Calculated properties

We ran LDA on P21/c ZrO$_2$ co-doped with 3.12% La and 3.12% Ga on the cation sublattice, charge-compensated by vacancies on 1.56% of O sites (fully relaxed, single Zr$_{30}$LaGaO$_{63}$ SQS) (remark: not checked against measurements) and found that its shortest lattice parameter of the pseudocubic cell is 5.092 Å, its second-longest pseudocubic lattice parameter is 5.174 Å and its longest cell edge in the pseudocubic setting is 5.257 Å.

When antipolar o-Hf$_{0.5}$Zr$_{0.5}$O$_2$ (Pbca) with 6.25% Mg cation substitution compensated by 3.12% vacancies on the O sublattice (fully relaxed, single Hf$_{15}$Zr$_{15}$Mg$_2$O$_{62}$ SQS) is calculated with PBEsol (remark: not checked against measurements), the shortest lattice parameter of the pseudocubic cell is 5.011 Å, the second-longest pseudocubic lattice parameter is 5.084 Å and the longest cell edge in the pseudocubic setting is 5.193 Å.

We ran PBEsol on tetragonal (P42/nmc) ZrO2 with Ba on 3.12% of the cation sites and compensating vacancies on 1.56% of the O sites (clamped to the polar phase's (111) plane at +1% biaxial strain, in its own lowest orientation, one quasi-random Zr31BaO63 cell) (remark: not checked against measurements; the tetragonal cell is distorted, and is tetragonal only on average) and found that its shortest lattice parameter of the pseudocubic cell is 5.107 Å, its second-longest pseudocubic lattice parameter is 5.128 Å and its longest cell edge in the pseudocubic setting is 5.194 Å.

We ran LDA on non-polar orthorhombic (Pbcn) HfO2 with Ce on 3.12% of the cation sites (stress-free, one quasi-random Hf31CeO64 cell) and found that its shortest lattice parameter of the pseudocubic cell is 4.905 Å, its second-longest pseudocubic lattice parameter is 5.153 Å and its longest cell edge in the pseudocubic setting is 5.635 Å.

When tetragonal P42/nmc ZrO$_2$ with Ga substituting 6.25% of the cation sites and charge-compensating vacancies on 1.56% of the O sites (epitaxially strained to the (001) plane of the polar phase at 0% biaxial strain, in its own lowest-energy orientation, single Zr$_{30}$Ga$_2$O$_{63}$ SQS) is calculated with r2SCAN (remark: not checked against measurements), the shortest lattice parameter of the pseudocubic cell is 5.062 Å, the second-longest pseudocubic lattice parameter is 5.081 Å and the longest cell edge in the pseudocubic setting is 5.281 Å.

We ran r2SCAN on the polar Pca2₁ phase of HfO$_2$ with 6.25 cat.% Ce (epitaxially strained to the (001) plane of the polar phase at +2% biaxial strain, in its own lowest-energy orientation, single Hf$_{30}$Ce$_2$O$_{64}$ SQS) (remark: not checked against measurements) and found that its shortest lattice parameter of the pseudocubic cell is 5.003 Å, its second-longest pseudocubic lattice parameter is 5.159 Å and its longest cell edge in the pseudocubic setting is 5.374 Å.

When monoclinic (P21/c) Hf0.5Zr0.5O2 with Ti on 6.25% of the cation sites (clamped to the polar phase's (111) plane at -1% biaxial strain, in its own lowest orientation, one quasi-random Hf15Zr15Ti2O64 cell) is calculated with PBEsol (remark: not checked against measurements; the monoclinic phase is strongly distorted), the shortest lattice parameter of the pseudocubic cell is 5.039 Å, the second-longest pseudocubic lattice parameter is 5.146 Å and the longest cell edge in the pseudocubic setting is 5.360 Å.

We ran r2SCAN+rVV10 on monoclinic HfO$_2$, space group P21/c, doped with scandium (6.25% of cation sites) and containing 1.56% compensating oxygen vacancies (epitaxially strained to the (111) plane of the polar phase at -1% biaxial strain, in its own lowest-energy orientation, single Hf$_{30}$Sc$_2$O$_{63}$ SQS) (remark: not checked against measurements; the monoclinic phase is strongly distorted) and found that its shortest lattice parameter of the pseudocubic cell is 5.037 Å, its second-longest pseudocubic lattice parameter is 5.148 Å and its longest cell edge in the pseudocubic setting is 5.347 Å.

When tetragonal (P42/nmc) HfO$_2$:Al,F with Al at a cation-site fraction of 3.12% and F at an anion-site fraction of 1.56% (fully relaxed, single Hf$_{31}$AlO$_{63}$F SQS) is calculated with HSE06 (remark: not checked against measurements; the tetragonal cell is distorted, and is tetragonal only on average), the shortest lattice parameter of the pseudocubic cell is 5.063 Å, the second-longest pseudocubic lattice parameter is 5.085 Å and the longest cell edge in the pseudocubic setting is 5.209 Å.

When yttrium and niobium co-doped tetragonal-phase HfO$_2$ (P42/nmc), at 6.25% and 6.25% of cation sites, respectively (epitaxially strained to the (001) plane of the polar phase at 0% biaxial strain, in its own lowest-energy orientation, single Hf$_{28}$Y$_2$Nb$_2$O$_{64}$ SQS) is calculated with r2SCAN+rVV10 (remark: not checked against measurements; the tetragonal cell is distorted, and is tetragonal only on average), the shortest lattice parameter of the pseudocubic cell is 5.030 Å, the second-longest pseudocubic lattice parameter is 5.069 Å and the longest cell edge in the pseudocubic setting is 5.240 Å.

We ran LDA on monoclinic ZrO$_2$, space group P21/c, doped with calcium (3.12% of cation sites) and containing 1.56% compensating oxygen vacancies (epitaxially strained to the (001) plane of the polar phase at -3% biaxial strain, in its own lowest-energy orientation, single Zr$_{31}$CaO$_{63}$ SQS) (remark: not checked against measurements) and found that its shortest lattice parameter of the pseudocubic cell is 4.869 Å, its second-longest pseudocubic lattice parameter is 5.058 Å and its longest cell edge in the pseudocubic setting is 5.376 Å.

We ran LDA on polar o-Hf$_{0.5}$Zr$_{0.5}$O$_2$ with 3.12% of the cations replaced by Mg and 1.56% of the O sites left vacant as compensation (epitaxially strained to the (111) plane of the polar phase at +1% biaxial strain, in its own lowest-energy orientation, single Zr$_{16}$Hf$_{15}$MgO$_{63}$ SQS) (remark: not checked against measurements) and found that its shortest lattice parameter of the pseudocubic cell is 5.022 Å, its second-longest pseudocubic lattice parameter is 5.037 Å and its longest cell edge in the pseudocubic setting is 5.211 Å.

When 50 cat.% Zr-doped tetragonal HfO$_2$ (P42/nmc), dopants filling adjacent cation planes in turn normal to the polar-phase c axis (σ = 0, Hf$_{16}$Zr$_{16}$O$_{64}$ supercell) is calculated with LDA, the shortest lattice parameter of the pseudocubic cell is 5.017 Å, the second-longest pseudocubic lattice parameter is 5.017 Å and the longest cell edge in the pseudocubic setting is 5.107 Å.

We ran PBEsol on antipolar orthorhombic (Pbca) ZrO2 with Si on 6.25% of the cation sites (clamped to the polar phase's (111) plane at +2% biaxial strain, in its own lowest orientation, one quasi-random Zr30Si2O64 cell) (remark: not checked against measurements) and found that its shortest lattice parameter of the pseudocubic cell is 5.074 Å, its second-longest pseudocubic lattice parameter is 5.100 Å and its longest cell edge in the pseudocubic setting is 5.262 Å.

We ran PBEsol on monoclinic HfO$_2$, space group P21/c, doped with barium (9.38% of cation sites) and containing 4.69% compensating oxygen vacancies (fully relaxed, single Hf$_{29}$Ba$_3$O$_{61}$ SQS) (remark: not checked against measurements) and found that its shortest lattice parameter of the pseudocubic cell is 5.118 Å, its second-longest pseudocubic lattice parameter is 5.225 Å and its longest cell edge in the pseudocubic setting is 5.328 Å.

When tetragonal P42/nmc HfO$_2$ with Co substituting 9.38% of the cation sites and charge-compensating vacancies on 4.69% of the O sites (fully relaxed, single Hf$_{29}$Co$_3$O$_{61}$ SQS) is calculated with r2SCAN (remark: not checked against measurements; the tetragonal cell is distorted, and is tetragonal only on average), the shortest lattice parameter of the pseudocubic cell is 5.075 Å, the second-longest pseudocubic lattice parameter is 5.085 Å and the longest cell edge in the pseudocubic setting is 5.108 Å.

When tetragonal (P42/nmc) ZrO2 with Ce on 37.5% of the cation sites (stress-free, one quasi-random Zr20Ce12O64 cell) is calculated with PBEsol, the shortest lattice parameter of the pseudocubic cell is 5.197 Å, the second-longest pseudocubic lattice parameter is 5.201 Å and the longest cell edge in the pseudocubic setting is 5.255 Å.

We ran r2SCAN on antipolar o-Hf$_{0.5}$Zr$_{0.5}$O$_2$ (Pbca) with 9.38% of cation sites occupied by Y and 9.38% by P (fully relaxed, single Hf$_{13}$Zr$_{13}$Y$_3$P$_3$O$_{64}$ SQS) (remark: not checked against measurements) and found that its shortest lattice parameter of the pseudocubic cell is 5.059 Å, its second-longest pseudocubic lattice parameter is 5.168 Å and its longest cell edge in the pseudocubic setting is 5.313 Å.

We ran r2SCAN on antipolar orthorhombic (Pbca) ZrO2 with Y on 6.25% of the cation sites and compensating vacancies on 1.56% of the O sites (clamped to the polar phase's (001) plane at -3% biaxial strain, in its own lowest orientation, one quasi-random Zr30Y2O63 cell) (remark: not checked against measurements) and found that its shortest lattice parameter of the pseudocubic cell is 4.935 Å, its second-longest pseudocubic lattice parameter is 5.137 Å and its longest cell edge in the pseudocubic setting is 5.332 Å.

When antipolar Pbca HfO$_2$ doped with 6.25 cat.% Si that successively fills adjacent cation planes perpendicular to the b axis of the polar phase (σ = 0, Hf$_{30}$Si$_2$O$_{64}$ supercell) is calculated with LDA (remark: not checked against measurements), the shortest lattice parameter of the pseudocubic cell is 4.935 Å, the second-longest pseudocubic lattice parameter is 4.991 Å and the longest cell edge in the pseudocubic setting is 5.142 Å.

When monoclinic (P21/c) Hf0.5Zr0.5O2 with Sr on 6.25% of the cation sites and compensating vacancies on 3.12% of the O sites (clamped to the polar phase's (111) plane at 0% biaxial strain, in its own lowest orientation, one quasi-random Hf15Zr15Sr2O62 cell) is calculated with r2SCAN (remark: not checked against measurements; the monoclinic phase is strongly distorted), the shortest lattice parameter of the pseudocubic cell is 5.123 Å, the second-longest pseudocubic lattice parameter is 5.195 Å and the longest cell edge in the pseudocubic setting is 5.441 Å.

When indium and tantalum co-doped tetragonal-phase HfO$_2$ (P42/nmc), at 6.25% and 6.25% of cation sites, respectively (fully relaxed, single Hf$_{28}$In$_2$Ta$_2$O$_{64}$ SQS) is calculated with PBEsol (remark: not checked against measurements), the shortest lattice parameter of the pseudocubic cell is 5.056 Å, the second-longest pseudocubic lattice parameter is 5.057 Å and the longest cell edge in the pseudocubic setting is 5.194 Å.

When monoclinic (P21/c) ZrO2 (clamped to the polar phase's (111) plane at -1% biaxial strain, in its own lowest orientation) is calculated with LDA (remark: not checked against measurements; the monoclinic phase is strongly distorted), the shortest lattice parameter of the pseudocubic cell is 5.029 Å, the second-longest pseudocubic lattice parameter is 5.135 Å and the longest cell edge in the pseudocubic setting is 5.314 Å.

We ran LDA on monoclinic HfO$_2$, space group P21/c, doped with barium (6.25% of cation sites) and containing 3.12% compensating oxygen vacancies (epitaxially strained to the (001) plane of the polar phase at 0% biaxial strain, in its own lowest-energy orientation, single Hf$_{30}$Ba$_2$O$_{62}$ SQS) (remark: not checked against measurements) and found that its shortest lattice parameter of the pseudocubic cell is 4.973 Å, its second-longest pseudocubic lattice parameter is 5.226 Å and its longest cell edge in the pseudocubic setting is 5.292 Å.

We ran r2SCAN+rVV10 on Ge-doped orthorhombic Pbcn HfO$_2$ with 25% of cation sites doped (fully relaxed, single Hf$_{24}$Ge$_8$O$_{64}$ SQS) (remark: not checked against measurements) and found that its shortest lattice parameter of the pseudocubic cell is 4.809 Å, its second-longest pseudocubic lattice parameter is 5.063 Å and its longest cell edge in the pseudocubic setting is 5.553 Å.

We ran r2SCAN+rVV10 on monoclinic ZrO$_2$, space group P21/c, doped with lithium (6.25% of cation sites) and containing 4.69% compensating oxygen vacancies (fully relaxed, single Zr$_{30}$Li$_2$O$_{61}$ SQS) (remark: not checked against measurements) and found that its shortest lattice parameter of the pseudocubic cell is 5.148 Å, its second-longest pseudocubic lattice parameter is 5.176 Å and its longest cell edge in the pseudocubic setting is 5.317 Å.

We ran r2SCAN+rVV10 on tetragonal (P42/nmc) ZrO2 with Ge on 6.25% of the cation sites, with the dopants filling adjacent cation planes in turn, normal to the polar phase's b axis (stress-free, Zr30Ge2O64 cell) (remark: not checked against measurements) and found that its shortest lattice parameter of the pseudocubic cell is 5.073 Å, its second-longest pseudocubic lattice parameter is 5.074 Å and its longest cell edge in the pseudocubic setting is 5.173 Å.

We ran LDA on antipolar orthorhombic ZrO$_2$ (Pbca) with 6.25 cat.% Y, 3.12 cat.% Si and charge-compensating oxygen vacancies (1.56% of O sites) (fully relaxed, single Zr$_{29}$Y$_2$SiO$_{63}$ SQS) (remark: not checked against measurements) and found that its shortest lattice parameter of the pseudocubic cell is 5.002 Å, its second-longest pseudocubic lattice parameter is 5.045 Å and its longest cell edge in the pseudocubic setting is 5.201 Å.

When tetragonal (P42/nmc) Hf0.5Zr0.5O2 with Se on 3.12% of the anion sites (stress-free, one quasi-random Hf16Zr16O62Se2 cell) is calculated with r2SCAN+rVV10 (remark: not checked against measurements; the tetragonal cell is distorted, and is tetragonal only on average), the shortest lattice parameter of the pseudocubic cell is 5.119 Å, the second-longest pseudocubic lattice parameter is 5.142 Å and the longest cell edge in the pseudocubic setting is 5.276 Å.

When tetragonal (P42/nmc) HfO2 with Gd on 12.5% of the cation sites and compensating vacancies on 3.12% of the O sites (clamped to the polar phase's (001) plane at +2% biaxial strain, in its own lowest orientation, one quasi-random Hf28Gd4O62 cell) is calculated with PBEsol (remark: not checked against measurements; the tetragonal cell is distorted, and is tetragonal only on average), the shortest lattice parameter of the pseudocubic cell is 5.084 Å, the second-longest pseudocubic lattice parameter is 5.165 Å and the longest cell edge in the pseudocubic setting is 5.355 Å.

We ran PBEsol on tetragonal P42/nmc HfO$_2$ with Al substituting 12.5% of the cation sites and charge-compensating vacancies on 3.12% of the O sites (epitaxially strained to the (111) plane of the polar phase at 0% biaxial strain, in its own lowest-energy orientation, single Hf$_{28}$Al$_4$O$_{62}$ SQS) (remark: not checked against measurements; the tetragonal cell is distorted, and is tetragonal only on average) and found that its shortest lattice parameter of the pseudocubic cell is 5.024 Å, its second-longest pseudocubic lattice parameter is 5.074 Å and its longest cell edge in the pseudocubic setting is 5.171 Å.

We ran PBEsol on HfO$_2$ in the tetragonal P42/nmc phase with 3.12% titanium substitution on the cation sublattice (fully relaxed, single Hf$_{31}$TiO$_{64}$ SQS) (remark: not checked against measurements) and found that its shortest lattice parameter of the pseudocubic cell is 5.041 Å, its second-longest pseudocubic lattice parameter is 5.041 Å and its longest cell edge in the pseudocubic setting is 5.167 Å.